First-principles data

formula	symmetry	system	theory	result
Sn<sub>4</sub>S<sub>3</sub>Se<sub>5</sub>	No. 8	-3% equibiaxial strain in (010)	DFT-LDA	energy relative to the unstrained structure 12.31 meV/atom; mean biaxial stress (tension positive) -2.885 GPa
SnSi<sub>4</sub>Ge<sub>5</sub>	No. 119	+3% equibiaxial strain in (001)	hybrid DFT (HSE06)	theoretical E<sub>gap</sub> 0.52 eV